BEEF-vdW gives TlCuTiSe3 (space group P21/m) an optical transition energy (median) of 2.253 eV.

DFT (LDA) gives the (110) surface of ZrAu2 (space group I4/mmm, #139) (12.5 Å thick film) (remark: doubtful: it includes the strain energy of another functional's geometry) a surface energy γ of 1.7 J m⁻².

DFT-r2SCAN gives Ga3B2P3Sb2 (space group R3m, #160) a unit-cell parameter a of 3.793 Å, a lattice constant c of 47.16 Å, a crystallographic density Dx of 4.809 g/cm³, a mean NN distance of 2.255 Å and a shortest interatomic contact of 1.969 Å.

AM05 predicts that Co6TiSi4 (space group P-6m2, #187) has a calculated band gap Eg of 0.0 eV.